First-principles data

film of crystalline MoTa on a-HfO2, with 2 O/nm² at the interface by r2SCAN (remark: a learned potential made the glass; this method failed its lab check) => Φm,eff 3.989 eV
film of crystalline Ru3Ta on a-Al2O3, with 4.5 O/nm² at the interface by r2SCAN (remark: a learned potential made the glass; this method failed its lab check) => Φm,eff 4.676 eV
film of crystalline V3ZrN4 on a-Al2O3, with 2 O/nm² at the interface by r2SCAN (remark: a learned potential made the glass; this method failed its lab check) => Φm,eff 4.288 eV
film of Hf3Ta on a-ZrO2 by r2SCAN (remark: a learned potential made the glass; this method failed a lab check: effective work function on HfO₂) => Φm,eff 3.683 eV